amorphous 2:1:2 indium-gallium-zinc oxide, In atom (neighbours O at 2.09, 2.12, 2.19, 2.24, 2.35 and 2.49 Å; nearest metal Zn at 2.97 Å; 4.72 Å from the defect) at an O vacancy (charge +1; the missing O was bonded to 1 In and 2 Ga; nearest metals Ga at 1.6 Å, Ga at 2.0 Å, In at 2.5 Å, Zn at 3.4 Å and Zn at 3.5 Å) by HSE06 on r2SCAN geometries (remark: not checked against measurements; a learned potential made the glass; the structure isn't a minimum in HSE06; it may ionize in a larger cell; this method's Ga and In couplings were 30 to 70% too small in two measured radicals; the isotropic part lacks core polarization; this form is never the stable one in HSE06) → ¹¹⁵In Fermi contact hyperfine coupling 40.1 MHz, ¹¹⁵In HFCC (smallest-magnitude principal component) 39.3 MHz, second-strongest principal hyperfine coupling to the indium-115 nucleus 39.5 MHz, ¹¹⁵In hyperfine interaction along the principal axis of strongest coupling 41.6 MHz
bare Mo(110), C atom (bonded to 3 C and Ru; C-C 1.43 to 1.50 Å, C-Ru 2.16 Å) of intact adsorbed (2,4-dimethylpentadienyl)(ethylcyclopentadienyl)ruthenium, coverage 0.89 per nm² by RPBE ΔSCF on r2SCAN+rVV10 geometries (remark: not checked against measurements; partly dissociated, with a bond stretched by over 18%) → core-level C 1s binding-energy shift (relative to C bonded to 3 C and Ru in gaseous Ru(EtCp)(dmpd), 1.42, 1.43, 1.50 and 2.23 Å from its heavy neighbours, after adding the adsorbate-free surface's work function) -1.09 eV
titanium aluminum nitride (Ti2AlN) in P63/mmc, hexagonal, H at an interstitial site, most favorable site neglecting zero-point motion, H coordination: 1 Al + 3 Ti by r²SCAN (remark: rough, from a coarse k-mesh) → relaxation volume ΔV_rel 1.4 Å3
melt-quenched amorphous InGaZnO4 (quench rate 270 K/ps), Zn atom (bonded to 4 O; 3.92 Å from the defect) at an O vacancy (charge 0; the missing O was bonded to 1 In, 2 Ga and 1 Zn; nearest metals Ga at 1.5 Å, Zn at 1.7 Å, Ga at 2.4 Å, In at 2.5 Å and In at 3.5 Å) by LAK on r2SCAN geometries (remark: such values missed their lab check; a learned potential made the glass) → QCC C_Q for Zn-67 -13.3 MHz
the gas-phase reaction Si(CH3)3(OC(CF3)(CHC(CF3)(O))) → Si(CH2)(CH3)(OC(CF3)(CHC(CF3)(O))) + CH4 by RPBE//PBE0-D3(BJ) (remark: not checked against measurements) → reaction enthalpy at 298 K 95.5 kJ/mol
Si2H6 adsorbed on Ir(111) precovered with 7.8 Si per nm², 1.03 nm² cell by RPBE//rev-vdW-DF2 (remark: the same calculation in rev-vdW-DF2 missed its lab check on clean surfaces) → Ead (negative = bound) 0.23 eV
the reaction SiH4* + Cl* → SiH3* + HCl* on Si-terminated MnP-type RhSi(011) (axes b < a < c) by harmonic transition-state theory on rev-vdW-DF2 (remark: this method missed its lab check on barriers) → log10 of the forward rate constant in s⁻¹ at 200 °C, per site at unit coverages -1.7, log10 of the forward rate constant in s⁻¹ at 300 °C, per site at unit coverages 1.0, log10 of the forward rate constant in s⁻¹ at 400 °C, per site at unit coverages 2.9, log10(k_rev/s⁻¹) at 300 °C, per site at unit coverages 3.0
amorphous 1:2:1 indium-gallium-zinc oxide, O atom (bonded to 2 In, 1 Ga and 1 Zn at 1.86 to 2.24 Å), pristine, quenched model 2 by r²SCAN (remark: such values missed their lab check; a learned potential made the glass; the sign means little, as η is near 1) → C_Q (e²qQ/h) of ¹⁷O -2.50 MHz, EFG asymmetry parameter η 0.98
clean (110)-oriented tungsten surface, one impact of a neutral 35 eV Ar atom, normal incidence, impact parameters 0.87 Å to top-layer W and 0.84 Å to W at depth 2.1 Å, slab at 0 K, depth measured from the topmost host atom, positive inward by r2SCAN molecular dynamics (remark: one trajectory, not a mean) → net potential-energy increase ΔEp after 1 fs -0.03 eV, net potential-energy increase ΔEp after 6 fs 0.00 eV, net potential-energy increase ΔEp after 11 fs 0.21 eV, net potential-energy increase ΔEp after 16 fs 1.28 eV, net potential-energy increase ΔEp after 21.3 fs 8.01 eV, net potential-energy increase ΔEp after 26.4 fs 22.03 eV
ZnO bulk phase in P63mc, etch reaction ZnO(s) + 2 CH3COOH(g) → Zn(CH3COO)2(g) + H2O(g) by rev-vdW-DF2//r2SCAN+rVV10 (remark: only r2SCAN+rVV10 has a lab check's verdict) → overall reaction energy per removed atom 0.70 eV
a 6-atom Ir cluster on monolayer MoS2, lowest form found, unreacted with the surface by HSE06+D3(BJ)//r2SCAN+rVV10 (remark: the same calculation in r2SCAN+rVV10 missed its lab check; rests on an intact structure that is metastable against reacting with the surface; the program warned about an electronic state) → E_frag (4 + 2 atoms, fragments adsorbed) 2.21 eV
gaseous InMe2(O2CH), name: (formato)dimethylindium by B2GP-PLYP-D3(BJ)//ωB97X-D3(BJ) (remark: not checked against measurements) → ionisation energy (vertical) 9.79 eV, adiabatic ionization energy 8.80 eV, AEA with rearrangement upon electron attachment 0.35 eV, vertical detachment energy of the rearranged anion 1.81 eV
polar orthorhombic Hf0.5Zr0.5O2 (space group 29) with a cation-site Ti fraction of 6.25%, (001) film, -3% biaxial strain, Hf15Zr15Ti2O64 SQS cell, homogeneous polarization switching via the tetragonal phase by LDA (remark: not checked against measurements) → polarisation switching barrier 63.6 meV per formula unit, E_reversed − E_initial (dopants fixed in place) 2.7 meV per formula unit, switched charge density along c divided by two (Ps) 66.5 μC/cm²
intermetallic KSn2 in P63/mmc, hexagonal, r²SCAN geometry by r²SCAN → (ρ₀λ)_a, constant mean free path 16.4 ×10⁻¹⁶ Ω m², product of bulk resistivity and electron mean free path for current along c, with constant mean free path 18.4 ×10⁻¹⁶ Ω m², ρλ product (constant mean free path, from the direction-averaged conductivity) 17.0 ×10⁻¹⁶ Ω m²
titanium silicide (TiSi2) in Fddd, orthorhombic, C54 cell with b < a < c, [101] tension with full relaxation of lateral and shear stresses by r²SCAN → dilatation at 15% applied strain in tension 7.6 %, dilatation at 15.7% applied strain in tension 7.8 %, dilatation at 16.2% applied strain in tension 8.0 %, dilatation at 16.9% applied strain in tension 8.0 %, dilatation at 17.5% applied strain in tension 8.1 %
gas-phase dissociation GaPhCl2 → GaPhCl + Cl by PBE0-D3(BJ)//ωB97X-D3(BJ) (remark: not checked against measurements) → 0 K bond dissociation energy 4.36 eV
wurtzite GaN with Mg on 8.33% of the cation sites and Ti on 8.33% of the cation sites, (0001) film at -2% biaxial strain, one quasi-random Ga40Mg4Ti4N48 cell by r2SCAN+rVV10 (remark: not checked against measurements) → low-frequency dielectric constant for E ⊥ c, clamped cell 9.74, κ33 (static, fixed strain) 11.43
B-doped silica glass with B/Si = 4/15 (simulated as Si30B8O72), reaction Si-O + HF → Si-F + H-O of one molecule with one Si-O bond, minimum over the sampled bonds of this type by PBE0-D3(BJ) on r2SCAN+rVV10 geometries (remark: the same calculation in r2SCAN+rVV10 missed its lab check on reaction energies; the glass is a bond-switching model) → ΔE_rxn (vs. free molecule + empty glass, negative = favourable) -0.93 eV
bismuth copper sulfide (Bi7Cu4S12) in C2/m, monoclinic, structure optimized with r2SCAN, axes chosen so that a > c > b by PBEsol + Boltzmann transport with a constant relaxation time (remark: the same calculation in r2SCAN missed its lab check on Hall coefficients for a constant mean free path; a component's sign depends on the scattering that is assumed; so anisotropic that a polycrystal's value can lie far from the mean) → direction-averaged ordinary low-field Hall coefficient RH at 295 K (negative for electrons) -42.8 ×10⁻¹⁰ m³/C
SiO(ads) → O(ads) + Si(ads) on PtSi(011) (Si termination, cell axes b < a < c) by harmonic transition-state theory on rev-vdW-DF2 (remark: this method missed its lab check on barriers) → base-10 logarithm of the forward reaction rate constant in s⁻¹ at 200 °C 1.1, base-10 logarithm of the forward reaction rate constant in s⁻¹ at 300 °C 3.2, base-10 logarithm of the forward reaction rate constant in s⁻¹ at 400 °C 4.7, log10 of the reactive uptake coefficient per gas-surface collision at T = 300 °C 0.0
gas-phase reaction SiMe(NMe2)3 → Si(NMe2)3 + Me by r2SCAN-D4//PBE0-D3(BJ) → BDE_298 351.6 kJ/mol
SiO2/Si(110), O atom (bonded to 2 Si at 1.63 to 1.64 Å with an angle of 121°; 2.8 Å from the defect's centre; 2.1 Å into the amorphous SiO2 from the interface) at an O vacancy (charge 0; 2.5 Å into the amorphous SiO2 from the interface) in a stack by PBEsol ΔSCF on HSE06 geometries (remark: atoms' shifts narrowly missed their lab check; one small model of the interface) → defect-induced shift in the O 1s binding energy of the same atom -0.35 eV, O 1s binding-energy shift excluding final-state screening, vs. the same atom with no defect -0.08 eV, final-state component of the O 1s CLS vs. the same atom in the defect-free cell -0.27 eV
gas-phase dissociative ionization e⁻ + In(acac) → In + acac⁺ (rearranged) + 2 e⁻, acac: acetylacetonato by ωB97M-V//ωB97X-D3(BJ) (remark: not checked against measurements) → thermodynamic energy threshold E_thr at 0 K 12.13 eV
monoclinic ZrO2 in P21/c, C on Zr's site, neutral, C relaxed off the site, like an interstitial beside a vacancy, 1e20 defects/cm³, averaged over directions by HSE06 (partly with r2SCAN force constants) + T-matrix and Boltzmann transport (remark: the same calculation in r2SCAN missed its lab check; the host's anharmonic force constants fit less well than usual) → LTC at room temperature with a 20 nm boundary MFP 4.17 W/mK, LTC at room temperature with a 100 nm boundary MFP 5.80 W/mK, LTC at room temperature with a 1000 nm boundary MFP 7.64 W/mK
amorphous 1:4:1 indium-gallium-zinc oxide, O atom (bonded to 1 In and 2 Ga; 2.44 Å from the defect) at interstitial H (charge +1; as a hydroxyl; nearest metals Ga at 2.5 Å, Zn at 2.5 Å, In at 3.0 Å, Ga at 3.4 Å and In at 3.4 Å) by LAK on r2SCAN geometries (remark: such values missed their lab check; a learned potential made the glass) → C_Q (e²qQ/h) of ¹⁷O 4.79 MHz
clean NiAl(110), surface Ni atom (bonded to H, 6 Al and 4 Ni; 0.1 Å below the adsorbate-free surface's top heavy atom; one of 2 alike) beside adsorbed atomic H, adsorbed at a surface density of 1.08 × 10¹⁴ per cm² by RPBE ΔSCF on r2SCAN+rVV10 geometries (remark: its lab check passed, but had no case like this) → Fermi-referenced Ni 2p3/2 XPS binding energy calibrated to a single measured peak 852.72 eV, Ni 2p3/2 relative binding energy (substrate line set to zero) -0.15 eV
amorphous Ga2O3, Ga atom (bonded to 5 O; 3.44 Å from the defect) at interstitial H (charge -1; as H on metal; nearest metals Ga at 1.5 Å, Ga at 1.9 Å, Ga at 2.9 Å, Ga at 3.2 Å and Ga at 3.3 Å) by r²SCAN (remark: such values missed their lab check; a learned potential made the glass; usually not the lowest form at this charge) → C_Q(⁷¹Ga) 10.7 MHz, EFG asymmetry parameter η 0.74
amorphous Al2O3 film surface with an areal OH density of 7.2/nm², tricarbonyl(trimethylenemethane)ruthenium adsorbed on a full inhibitor layer of ethanol (bound by EtOH + OH* → C2H5O* + H2O; 5.4 per nm²), in-plane cell area 1.11 nm² by optB88-vdW//r2SCAN+rVV10 (remark: not checked against measurements; one patch of a glass that a learned potential made; the slab has a lower form) → molecular ΔE_ads (negative for binding) -0.75 eV
clean TiN(100), surface Ti atom (bonded to 5 N, and to C of the adsorbate; level with the adsorbate-free surface's top heavy atom) beside intact adsorbed acetone, adsorbed at a surface density of 0.86 × 10¹⁴ per cm² by r2SCAN ΔSCF on r2SCAN+rVV10 geometries (remark: its lab check passed, but had no case like this) → Ti 2p3/2 relative binding energy (substrate line set to zero) 0.24 eV, initial-state part of BE(Ti 2p3/2) − BE(substrate Ti 2p3/2) 0.18 eV, final-state contribution to the Ti 2p3/2 core-level shift relative to the substrate peak 0.06 eV
bare NiSi(010), in the setting Pnma, whose b is the shortest axis, N atom (bonded to 2 C and Si, and to Si of the surface) of intact adsorbed SiH2(NMe2)2, coverage 0.89 per nm² by RPBE ΔSCF on r2SCAN+rVV10 geometries (remark: its lab check passed, but had no case like this; the thin slab distorts; the surface is metastable, as it has a lower form) → Fermi-referenced N 1s XPS binding energy calibrated to a single measured peak 399.94 eV
amorphous 3:1:2 indium-gallium-zinc oxide, O atom (bonded to 2 In and 1 Zn at 1.95 to 2.06 Å), pristine, quenched model 7 by LAK on r2SCAN geometries (remark: such values missed their lab check; a learned potential made the glass) → C_Q (e²qQ/h) of ¹⁷O 4.68 MHz
gas-phase dissociation Zr(CH2SiMe3)Cl3 → ZrCl3 + CH2SiMe3 by ωB97M-V//ωB97X-D3(BJ) (remark: not checked against measurements) → 0 K bond dissociation energy 3.17 eV